First-principles data

1. rhombohedral ordered Zr<sub>0.75</sub>Ti<sub>0.25</sub>S<sub>2</sub> [No. 166], at 2 GPa: PET-OMAD-S+D3(BJ) (machine-learned potential) lowest q = 0 optical phonon frequency ν<sub>opt</sub> (minus sign if imaginary) 59.20 cm-1